DFT results

Formula & Space group & System & Method & Result \\
\hline
RhNi₂Cu₂Al₅ & P4mm, tetragonal & - & GGA-PBEsol & density of states within about 0.2 eV of the Fermi energy 0.352 states/eV per atom \\
ScTi3N4 & P63/mmc & on the lattice of YTi3N4 & r²SCAN & theoretical band gap 0.0 eV \\